Relaxed structures from a DFT study of interstitial O near the interface of SiO2 on 4H-SiC(1-100)

They can include metastable forms and reference structures, such as a clean host or a free molecule. Learned potentials proposed many of the starting structures, and made any amorphous part.

A periodic cell (C80H4O69Si112), relaxed in r2SCAN:
265
Lattice="12.3112 0 0 0 10.0772 0 -0.1149 0.7693 25.09" pbc="T T T"
Si 4.598 5.229 0.233
C 4.795 7.139 0.165
C 1.487 7.164 0.248
H 3.068 10.006 0.184
Si 1.461 5.278 0.323
C 10.58 7.015 0.33
Si 10.581 5.127 0.428
C 7.624 4.885 0.646
Si 3.026 2.759 1.14
C 6.181 4.488 1.133
Si 3.104 7.731 1.141
Si 6.106 2.629 1.189
Si 12.27 2.643 1.167
C 12.23 4.539 1.161
C 3.045 4.656 1.207
Si 12.209 7.739 1.173
Si 6.376 7.774 1.206
Si 8.979 7.808 1.208
C 3.06 9.598 1.205
C 12.221 9.617 1.204
C 6.173 9.653 1.225
C 9.189 9.687 1.232
Si 9.15 2.684 1.28
C 9.007 4.539 1.295
Si 1.498 0.167 2.045
C 1.514 2.072 2.034
C 4.536 2.072 2.033
Si 4.593 0.179 2.056
Si 7.665 0.198 2.149
Si 10.72 0.183 2.125
C 7.626 2.065 2.135
C 10.736 2.083 2.1
Si 6.11 5.197 2.935
C 3.063 7.119 2.929
C 12.264 7.092 2.939
Si 3.046 5.231 2.972
Si 9.155 5.22 3.018
Si 12.255 5.193 2.961
C 6.147 7.091 2.953
C 9.187 7.111 2.97
Si 1.504 2.693 3.827
Si 4.563 2.693 3.825
C 1.496 4.585 3.846
C 4.574 4.58 3.844
Si 1.505 7.734 3.819
Si 4.601 7.736 3.822
Si 10.731 7.729 3.844
C 1.498 9.622 3.829
C 4.591 9.623 3.837
Si 7.645 2.701 3.881
Si 10.736 2.701 3.865
C 7.627 4.584 3.886
C 10.724 4.586 3.865
Si 7.665 7.722 3.877
C 7.666 9.612 3.894
C 10.735 9.617 3.878
Si 3.042 0.171 4.716
Si 6.119 0.176 4.741
Si 12.279 0.175 4.738
C 3.032 2.067 4.718
C 6.101 2.068 4.726
C 12.279 2.072 4.731
Si 9.203 0.175 4.766
C 9.2 2.071 4.752
Si 1.498 5.216 5.628
Si 4.582 5.215 5.615
Si 7.649 5.218 5.644
Si 10.737 5.22 5.633
C 1.507 7.112 5.61
C 4.591 7.112 5.608
C 7.67 7.109 5.646
C 10.742 7.111 5.626
Si 3.036 2.696 6.489
Si 6.116 2.697 6.49
Si 9.208 2.7 6.522
Si 12.275 2.7 6.504
C 3.043 4.586 6.514
C 6.109 4.583 6.508
C 9.204 4.588 6.521
C 12.269 4.589 6.524
Si 3.052 7.733 6.5
Si 6.128 7.737 6.506
Si 9.211 7.738 6.523
Si 12.279 7.736 6.513
C -0.03 9.623 6.514
C 3.042 9.621 6.497
C 6.127 9.624 6.511
C 9.213 9.625 6.533
C 1.494 2.072 7.379
C 4.58 2.07 7.353
C 7.66 2.074 7.381
C 10.751 2.082 7.42
Si 1.505 10.255 7.391
Si 4.584 10.252 7.375
Si 7.669 10.258 7.396
Si 10.752 10.261 7.415
Si 3.053 5.216 8.298
Si 6.12 5.219 8.267
Si 9.21 5.223 8.294
Si 12.266 5.221 8.303
C -0.034 7.114 8.303
C 3.06 7.111 8.288
C 6.144 7.11 8.274
C 9.216 7.116 8.297
Si 1.489 2.693 9.145
Si 4.592 2.7 9.103
Si 7.663 2.704 9.146
C 7.656 4.591 9.128
C 4.597 9.611 9.141
Si 10.754 2.71 9.207
C 1.495 4.583 9.166
C 4.606 4.588 9.192
C 10.731 4.601 9.234
Si 1.516 7.739 9.169
Si 4.621 7.728 9.161
Si 7.678 7.744 9.173
Si 10.737 7.745 9.201
C 1.505 9.625 9.169
C 7.681 9.629 9.168
C 10.759 9.634 9.192
C 3.053 2.044 9.936
C 6.11 2.067 9.984
C 9.198 2.077 10.044
Si 3.064 10.225 10.021
Si 6.129 10.26 10.016
C -0.011 2.092 10.125
Si -0.02 10.267 10.092
Si 9.219 10.271 10.063
Si 1.499 5.233 10.924
Si 7.654 5.233 10.872
C 1.527 7.124 10.949
C 4.669 7.11 10.946
Si 4.655 5.217 11
Si 10.727 5.256 11.036
C 7.687 7.131 10.956
C 10.723 7.148 11.009
Si 3.043 2.7 11.631
Si 6.073 2.674 11.737
Si 9.215 2.686 11.815
C 3.044 4.588 11.762
C 9.13 4.563 11.801
Si 3.118 7.699 11.789
Si -0.022 7.761 11.825
Si 6.179 7.797 11.844
C 3.082 9.569 11.801
C 6.142 9.672 11.786
Si -0.006 2.754 11.937
C 6.213 4.548 11.885
C -0.024 4.645 11.918
Si 9.188 7.815 11.883
C -0.013 9.624 11.883
C 9.228 9.692 11.853
C 4.521 2.087 12.614
C 1.619 2.051 12.664
C 7.61 2.113 12.657
C 10.744 2.09 12.726
Si 1.573 10.225 12.678
Si 4.594 10.274 12.67
Si 7.656 10.324 12.693
Si 10.774 10.296 12.787
O 8.705 4.937 13.176
O 3.299 6.933 13.247
O 12.247 7.093 13.327
Si 3.012 5.341 13.463
O 6.391 7.477 13.471
O 8.994 7.551 13.513
Si 7.161 4.445 13.551
Si 0.114 5.489 13.588
H 10.679 2.472 13.754
O 7.311 2.831 13.912
O 2.129 2.514 13.972
Si 3.773 2.778 14.144
H 4.62 9.815 14.076
O 1.585 5.254 14.204
O 1.723 9.698 14.197
O 7.621 9.701 14.206
O 4.023 4.407 14.339
Si 7.671 8.069 14.332
O 10.861 9.84 14.357
O 11.415 4.972 14.723
O 6.672 5.123 14.902
O 4.21 2.105 15.522
Si 1.782 9.011 15.645
O 2.827 7.768 15.746
O 7.678 7.765 15.919
Si 11.228 9.419 15.876
O 0.268 8.519 15.965
Si 11.341 4.67 16.302
Si 6.123 5.191 16.416
O 10.988 3.102 16.495
O 5.108 6.458 16.479
O 9.991 8.674 16.55
O 2.288 10.161 16.678
O 11.539 0.62 16.799
Si 4.01 7.567 16.848
Si 4.189 2.886 16.941
O 10.111 5.541 16.852
O 5.483 3.824 16.997
O 2.955 3.923 17.101
O 0.428 4.948 17.112
O 4.612 9.08 17.136
Si 8.558 8.334 17.189
O 7.418 5.288 17.337
Si 11.719 2.038 17.47
O 0.958 2.447 17.67
Si 3.544 10.21 17.705
Si 1.521 3.96 17.825
Si 8.883 5.564 17.895
O 7.817 9.621 17.88
O 4.137 1.623 17.963
O 3.263 7.13 18.226
O 8.783 7.151 18.302
O 11.098 2.124 18.95
O 9.177 4.353 18.948
O 3.025 9.649 19.139
O 1.763 4.343 19.376
Si 8.081 10.26 19.368
O 7.978 1.84 19.491
Si 3.306 8.098 19.527
O 9.641 9.823 19.563
Si 8.641 3.259 20.047
O 4.808 8.026 20.083
O 11.813 8.218 20.252
O 7.027 9.538 20.409
O 2.158 7.593 20.511
Si 11.277 2.185 20.556
O 7.061 6.906 20.714
Si 10.739 9.382 20.663
O 7.655 4.228 20.929
Si 1.197 4.364 20.891
Si 6.153 8.244 20.921
O 9.856 2.812 21.033
O 11.52 0.667 21.085
O 0.169 3.124 21.07
O 0.397 5.776 21.071
Si 0.662 7.377 21.056
Si 7.722 5.707 21.575
O 9.778 8.81 21.82
O 2.44 4.164 21.95
O 9.244 6.221 22.013
O 5.621 8.312 22.465
O 0.638 7.955 22.552
Si 9.537 7.629 22.844
O 6.821 5.614 22.941
O 3.016 8.88 23.168
Si 2.747 4.499 23.511
Si 4.587 8.856 23.608
O 8.149 7.747 23.706
Si 1.456 8.781 23.662
O 0.814 10.299 23.718
O 5.033 10.43 23.745
O 4.093 5.404 23.803
O 7.678 0.795 23.909
O 10.493 0.826 23.92
O 1.448 5.402 23.917
O 10.653 7.969 23.983
H 10.356 5.44 24.109
Si 7.39 6.407 24.207
Si 11.991 1.016 24.581
Si 6.202 1.063 24.608
O 2.854 3.242 24.577
Si 9.081 1.198 24.652
O -0.113 2.639 24.777
O 5.997 2.675 24.785
O 9.056 2.823 24.852

A periodic cell (C160H8O139Si224, charge +2), relaxed in HSE06:
531
Lattice="12.3112 10.0772 0 -12.3112 10.0772 0 -0.1149 0.7693 25.09" pbc="T T T"
C -7.708 7.197 0.138
Si -4.688 5.168 0.186
Si 4.51 5.272 0.243
C -4.547 7.078 0.203
C 4.679 7.172 0.208
H -9.281 10.038 0.179
H 3.052 10.018 0.196
Si 4.521 15.356 0.163
C 1.459 17.258 0.218
Si 1.481 5.291 0.342
C 1.514 7.181 0.268
Si 1.471 15.368 0.308
C -1.67 17.086 0.296
Si -1.561 5.149 0.358
C -1.564 7.045 0.372
Si -1.602 15.21 0.394
Si -4.702 15.393 0.593
O 7.629 7.071 0.8
C 6.07 14.644 1.042
Si 3.02 2.78 1.146
C -3.16 4.534 1.126
Si -9.264 7.763 1.119
Si -6.149 7.773 1.054
Si 6.099 12.756 1.142
Si 3.022 12.863 1.119
C -6.261 14.672 1.147
Si -0.024 2.647 1.171
Si -3.133 2.688 1.232
C -0.013 4.535 1.188
C 3.029 4.675 1.227
Si -3.096 7.762 1.206
Si -0.027 7.762 1.2
Si 3.059 7.762 1.173
C -9.275 9.632 1.2
C -0.073 9.641 1.207
C 3.051 9.626 1.221
C 6.173 9.628 1.22
C 9.17 9.63 1.219
C -6.145 9.664 1.17
C -3.118 9.666 1.191
Si -0.019 12.721 1.169
Si -6.214 12.756 1.189
C -0.036 14.617 1.166
C -3.164 14.652 1.249
C 3.024 14.757 1.179
Si -0.063 17.832 1.163
C -0.092 19.705 1.203
Si 6.064 7.791 1.297
Si 9.216 7.784 1.281
Si -3.142 12.769 1.278
C 1.519 2.082 2.04
Si -7.724 10.277 2.034
C -7.766 12.184 2.028
C 1.527 12.168 2.036
C 4.549 12.176 2.005
C -1.579 2.071 2.078
Si -10.817 10.265 2.054
Si -4.648 10.263 2.108
Si -1.588 10.265 2.11
Si 1.497 10.272 2.06
Si 4.577 10.287 2.066
Si 7.66 10.278 2.145
Si 10.727 10.259 2.127
C -4.684 12.168 2.105
C -1.572 12.171 2.09
C 7.631 12.16 2.083
C -6.168 7.117 2.848
Si -6.206 5.215 2.87
Si -3.134 5.211 2.917
Si 3.041 15.33 2.945
C -0.047 17.179 2.928
C 3.045 17.217 2.906
Si -0.035 5.201 2.963
Si 3.029 5.25 2.992
Si 6.069 5.219 3.003
C -3.106 7.109 2.951
C -0.029 7.102 2.954
C 3.051 7.138 2.955
C 6.093 7.118 3.008
Si -3.114 15.3 3.036
Si -0.034 15.28 2.96
C -3.095 17.196 2.999
Si -1.577 2.704 3.845
Si 1.503 2.704 3.83
C -4.672 4.596 3.798
C -1.59 4.59 3.819
Si -4.652 7.732 3.814
Si -1.569 7.732 3.845
Si 1.499 7.749 3.847
Si -7.713 7.751 3.78
C -10.818 9.633 3.826
C -7.722 9.641 3.808
C 1.496 9.637 3.834
C 4.583 9.647 3.84
Si -7.754 12.776 3.83
Si 1.51 12.786 3.823
Si 4.566 12.792 3.804
Si 7.648 12.789 3.843
C 1.505 14.677 3.837
C 4.58 14.68 3.798
Si 1.508 17.824 3.818
C 1.499 4.594 3.861
C 4.555 4.59 3.862
Si 7.658 7.75 3.889
Si 4.556 7.763 3.883
C -4.647 9.623 3.855
C -1.578 9.624 3.86
C 7.664 9.629 3.884
C 10.735 9.624 3.875
Si -4.665 12.78 3.869
Si -1.568 12.776 3.861
C -4.676 14.679 3.857
C -1.571 14.666 3.857
Si -1.55 17.82 3.878
Si -0.029 0.189 4.739
C -0.037 2.082 4.716
Si -9.27 10.257 4.708
Si -6.193 10.261 4.718
Si -3.112 10.257 4.744
Si -0.036 10.262 4.734
Si 3.033 10.271 4.723
Si 6.114 10.273 4.74
C -9.281 12.152 4.712
C -6.208 12.157 4.708
C -3.113 12.158 4.731
C -0.029 12.159 4.717
C 3.039 12.164 4.701
C 6.106 12.162 4.694
C 9.195 12.159 4.724
Si 9.205 10.267 4.763
Si -4.657 5.228 5.586
Si -1.581 5.226 5.603
Si 1.494 5.226 5.638
Si 4.568 5.226 5.637
C -7.719 7.125 5.563
C -4.649 7.119 5.585
C -1.57 7.116 5.611
C 1.505 7.121 5.623
C 4.576 7.123 5.635
C 7.668 7.119 5.636
Si -4.658 15.306 5.643
Si -1.567 15.304 5.635
Si 1.503 15.306 5.619
Si 4.585 15.306 5.58
C -1.563 17.194 5.633
C 1.504 17.199 5.599
Si -0.043 2.709 6.493
C -3.114 4.596 6.48
C -0.053 4.597 6.504
C 3.035 4.593 6.518
Si -6.183 7.745 6.469
Si -3.11 7.743 6.491
Si -0.04 7.743 6.513
Si 3.038 7.745 6.522
Si 6.124 7.75 6.513
C -9.27 9.63 6.48
C -6.186 9.632 6.481
C -3.104 9.632 6.505
C -0.036 9.631 6.502
C 3.038 9.634 6.493
C 6.126 9.634 6.498
C 9.213 9.634 6.52
Si -9.28 12.779 6.487
Si -6.195 12.78 6.48
Si -3.105 12.782 6.509
Si -0.036 12.784 6.494
Si 3.038 12.786 6.475
Si 6.119 12.786 6.465
Si 9.204 12.787 6.5
C -6.201 14.669 6.492
C -3.106 14.673 6.502
C -0.038 14.673 6.508
C 3.051 14.676 6.486
C 6.116 14.671 6.458
Si -3.099 17.826 6.523
Si -0.026 17.822 6.517
Si 3.055 17.819 6.479
C -0.032 19.709 6.505
C -7.732 12.154 7.333
C 4.583 12.157 7.324
C -1.567 2.089 7.399
C 1.487 2.079 7.363
Si -10.807 10.263 7.383
Si -7.728 10.259 7.358
Si -4.645 10.264 7.374
Si -1.566 10.266 7.399
Si 1.498 10.264 7.384
Si 4.581 10.264 7.367
Si 7.669 10.268 7.387
Si 10.752 10.27 7.41
C -4.652 12.158 7.358
C -1.563 12.165 7.398
C 1.495 12.157 7.356
C 7.658 12.159 7.352
C -6.17 7.118 8.232
Si 6.121 15.304 8.228
Si -3.106 5.23 8.262
Si -0.057 5.227 8.29
Si 3.043 5.223 8.304
C -3.104 7.122 8.261
C -0.042 7.119 8.291
C 3.052 7.117 8.293
C 6.142 7.117 8.267
Si -6.194 15.303 8.26
Si -3.101 15.307 8.283
Si -0.046 15.304 8.291
Si 3.055 15.302 8.275
C -3.098 17.199 8.286
C -0.035 17.197 8.293
C 3.059 17.195 8.26
Si 1.481 2.698 9.133
C -4.658 4.596 9.088
Si -7.691 7.733 9.133
Si -4.64 7.75 9.141
C -7.717 9.617 9.117
C -4.634 9.635 9.138
C 4.594 9.616 9.125
Si -7.723 12.782 9.088
Si -4.65 12.786 9.129
Si 1.487 12.775 9.125
Si 4.591 12.784 9.077
Si 7.661 12.787 9.121
C -4.656 14.673 9.105
C 1.496 14.665 9.139
Si -1.563 2.715 9.19
C -1.59 4.606 9.21
C 1.48 4.587 9.156
C 4.602 4.594 9.178
Si -1.585 7.749 9.181
Si 1.504 7.744 9.166
Si 4.617 7.733 9.16
Si 7.676 7.751 9.168
C -10.81 9.63 9.156
C -1.559 9.638 9.171
C 1.497 9.63 9.155
C 7.681 9.635 9.151
C 10.759 9.639 9.181
Si -1.56 12.791 9.189
C -1.582 14.683 9.213
C 4.609 14.672 9.155
Si -1.576 17.828 9.195
Si 1.517 17.822 9.155
C -9.263 12.124 9.911
C 3.052 12.123 9.902
C 6.107 12.148 9.949
Si -9.251 10.228 10.008
Si 3.058 10.228 10.006
Si -6.184 10.265 9.989
Si -3.098 10.277 10.04
Si 6.127 10.266 9.995
C -6.204 12.148 9.956
C -3.117 12.159 10.017
C 9.192 12.158 10.015
C -0.018 2.098 10.108
Si -0.026 10.271 10.079
Si 9.218 10.277 10.051
C -0.014 12.173 10.098
Si -0.021 20.349 10.09
Si -4.663 5.236 10.835
Si 1.478 5.236 10.922
C -7.644 7.114 10.911
C -4.631 7.135 10.917
C 1.515 7.126 10.937
C 4.667 7.114 10.938
C 7.684 7.135 10.944
Si -4.66 15.313 10.852
Si 1.495 15.312 10.901
C 1.524 17.203 10.927
Si 4.647 5.22 10.989
Si -1.597 5.259 11.016
C -1.601 7.152 10.98
Si -1.589 15.334 11.018
Si 4.653 15.298 10.966
C -1.596 17.228 10.995
Si -9.277 12.778 11.608
Si 3.039 12.777 11.599
C 3.032 4.589 11.741
Si -6.243 12.752 11.711
Si 6.068 12.755 11.701
C 3.044 14.665 11.724
C -3.193 4.567 11.774
Si 3.108 7.698 11.776
Si -6.136 7.804 11.81
Si -3.136 7.821 11.849
Si -0.035 7.764 11.805
Si 6.177 7.808 11.835
C -9.233 9.57 11.785
C 3.077 9.569 11.781
C -6.172 9.679 11.751
C -3.091 9.698 11.823
C 6.14 9.68 11.758
C 9.226 9.699 11.838
Si -3.101 12.763 11.791
Si 9.209 12.767 11.786
C -3.186 14.642 11.784
C 6.209 14.627 11.84
Si -0.025 17.838 11.808
Si 3.118 17.776 11.762
Si -0.014 2.755 11.923
C -0.048 4.651 11.922
C -0.019 9.627 11.868
Si -0.007 12.827 11.911
C -6.102 14.625 11.853
C -0.027 14.721 11.89
Si -3.132 17.9 11.875
C -0.013 19.703 11.884
C 1.614 2.054 12.65
Si -7.717 10.28 12.643
Si 4.591 10.282 12.641
C 1.619 12.13 12.641
C -7.797 12.171 12.584
C -4.706 12.197 12.634
C 4.517 12.169 12.575
C 7.603 12.201 12.624
C -1.577 2.093 12.706
Si -10.735 10.226 12.685
Si 1.571 10.224 12.668
Si -4.662 10.328 12.664
Si 7.651 10.337 12.664
C -1.571 12.165 12.7
Si -1.547 10.293 12.771
Si 10.769 10.3 12.788
O -3.617 4.936 13.127
O -3.616 15.023 13.135
O 3.28 6.928 13.227
O 3.306 17.003 13.209
O -0.087 7.103 13.302
O -0.069 17.163 13.3
Si 2.986 5.338 13.444
O -5.926 7.487 13.43
Si 3.011 15.415 13.425
O 6.391 7.511 13.462
O -3.334 7.553 13.471
Si -5.155 14.523 13.511
Si 7.154 14.522 13.504
O -3.332 17.65 13.505
Si 0.08 5.51 13.605
Si 0.114 15.564 13.563
H -1.647 2.482 13.73
H -1.635 12.552 13.725
O 2.121 2.532 13.929
O 2.126 12.602 13.921
O -4.995 12.913 13.87
O 7.308 12.911 13.86
H -7.675 9.827 14.047
H 4.626 9.831 14.046
Si -8.551 12.86 14.116
Si 3.766 12.857 14.107
O 1.561 5.256 14.182
O -10.562 9.726 14.215
O -4.699 9.702 14.171
O 1.735 9.697 14.188
O 7.615 9.734 14.18
O 1.587 15.332 14.162
O 3.998 4.407 14.317
Si -4.65 8.074 14.295
Si 7.665 8.109 14.326
O -1.482 9.82 14.336
O 4.015 14.48 14.3
O 10.85 9.857 14.365
O -0.886 15.048 14.705
O -5.67 5.117 14.842
O -0.914 5.085 14.799
O -5.676 15.206 14.843
O -8.115 12.169 15.482
O 4.199 12.173 15.478
Si 1.775 9.006 15.638
O 2.826 17.826 15.723
Si 1.791 19.081 15.655
O 2.805 7.75 15.758
O -4.635 7.759 15.877
O 7.675 7.836 15.921
O 0.256 8.529 15.944
Si -1.111 9.4 15.856
O 0.264 18.61 15.949
Si -1.086 19.512 15.885
Si -0.953 14.741 16.282
O -1.237 3.09 16.442
Si -0.935 4.678 16.36
Si -6.207 15.25 16.361
Si 6.134 15.237 16.369
O -7.196 6.418 16.459
O 5.08 6.425 16.468
O -1.327 13.18 16.472
O -2.326 8.63 16.554
O -2.33 18.797 16.592
O -9.998 10.094 16.748
O 2.297 10.134 16.687
Si -8.292 7.532 16.81
Si 3.997 7.545 16.845
O -0.816 10.692 16.759
O 11.565 10.696 16.819
Si -8.089 12.92 16.914
Si 4.204 12.935 16.904
O -6.799 13.866 16.947
O -2.168 15.621 16.853
O 5.493 13.874 16.954
O 2.995 3.872 17.119
O 0.487 4.931 17.133
O -2.145 5.436 17.086
O -7.655 9.027 17.079
O 4.622 9.046 17.112
O 2.961 13.951 17.091
O 0.447 15.001 17.087
O -4.846 5.223 17.235
Si -3.775 8.294 17.17
Si 8.543 8.367 17.216
O -4.888 15.376 17.241
Si -0.611 12.1 17.436
Si -0.562 2.045 17.468
O 0.983 2.434 17.726
Si -8.686 10.151 17.706
Si 3.574 10.185 17.685
O 0.936 12.5 17.651
Si 1.568 3.94 17.845
Si 1.524 14.001 17.799
Si -3.439 15.623 17.831
O -4.511 9.575 17.875
O -8.097 11.648 17.921
O 4.18 11.669 17.919
Si -3.48 5.517 17.986
O 7.802 9.633 17.966
O 3.284 7.127 18.247
O 3.274 17.188 18.193
O -3.616 7.12 18.303
O -3.555 17.204 18.285
O -1.229 2.178 18.929
O -1.238 12.171 18.916
O -3.206 14.367 18.864
O 3.096 9.651 19.142
O -3.377 4.393 19.16
O -9.073 9.595 19.182
O 1.831 4.355 19.385
Si -4.272 10.142 19.387
O 1.761 14.388 19.35
Si -8.909 8.017 19.526
Si 3.29 8.095 19.542
Si 8.058 10.279 19.461
O -4.387 11.815 19.512
O -2.708 9.752 19.594
O 9.628 9.853 19.596
O 7.934 11.921 19.742
Si -3.69 13.244 19.961
O -7.427 7.753 20.092
O 4.769 7.964 20.182
O -0.466 18.304 20.201
Si 8.601 13.365 20.312
O -0.619 8.174 20.396
O -5.277 9.326 20.411
Si -0.992 2.2 20.526
O 2.073 7.661 20.477
O 7.023 9.474 20.481
Si -1.049 12.244 20.517
O 2.197 17.678 20.496
Si -1.524 19.478 20.614
O 7.041 6.849 20.837
Si -1.656 9.383 20.756
Si 1.239 4.364 20.883
O -4.638 14.266 20.864
Si 1.181 14.43 20.852
O 0.233 3.109 21.039
Si -6.173 8.089 21.038
Si 6.122 8.208 20.986
O 11.579 10.747 21.026
O -2.479 12.87 20.973
O 0.132 13.211 21.032
O 0.415 15.863 21.024
Si 0.697 17.46 21.005
O -2.374 2.806 21.099
O 0.424 5.758 21.082
Si 0.617 7.365 21.094
O -0.819 10.742 21.076
O -5.346 6.71 21.263
O 7.817 14.281 21.436
Si -4.388 15.735 21.419
O -2.867 16.262 21.797
O -2.467 18.876 21.792
O 2.402 14.225 21.935
O 2.472 4.179 21.963
O -2.659 8.997 21.955
Si -4.492 5.664 22.169
O -3.057 6.44 22.384
O 5.622 8.263 22.547
O -6.833 8.406 22.477
O 0.607 18.025 22.514
O 0.653 7.904 22.606
Si -2.644 17.621 22.71
O -4.996 15.519 23.021
Si -2.943 7.913 23.082
O -9.38 8.991 23.125
O 3.002 8.894 23.159
Si 2.762 4.52 23.514
Si 2.722 14.585 23.48
O -4.16 17.53 23.479
Si 4.55 8.863 23.621
Si -7.832 8.953 23.597
Si 1.4 18.881 23.624
O -4.997 5.471 23.713
Si 1.449 8.785 23.672
O -11.558 10.308 23.697
O 0.808 10.3 23.719
O 5.017 10.425 23.746
O 4.068 15.498 23.747
O 4.122 5.428 23.815
O -7.341 10.517 23.755
C -4.702 16.42 23.835
O 1.485 5.436 23.933
O -4.318 8.254 23.924
O 7.662 10.822 23.917
O 10.482 10.883 23.925
O -4.66 11.021 23.883
O -1.81 10.98 23.916
O 1.433 15.493 23.904
H -1.607 5.504 24.038
O -1.725 18.073 23.967
O -1.669 8.143 24.063
H -1.82 15.541 24.067
Si -0.337 1.033 24.582
O 2.868 3.276 24.588
Si -0.312 11.112 24.578
Si 6.189 11.131 24.595
Si -6.137 11.216 24.574
Si 9.071 11.241 24.633
Si -3.235 11.313 24.624
O 2.85 13.344 24.563
O -0.119 2.648 24.78
O -0.087 12.732 24.782
O 5.994 12.735 24.773
O -6.339 12.834 24.782
O 9.048 12.853 24.831
O -3.239 12.945 24.85
